## Al1 Ga2 Te3 in C2/m, No. 12
first-order quasi-harmonic phonons in HSE06+D3 (with r²SCAN's k-mesh correction) results
Reuss bound on the bulk modulus at 300 K calculated with the HSE06 hybrid functional: 24.6 GPa
vibrationally corrected HSE06 volume V at T = 300 K: 29.09 Å3/atom
fraction of the positive expansion contribution compensated by NTE modes (mode Grüneisen parameter γi < 0) at 300 K, calculated with HSE06: 2 %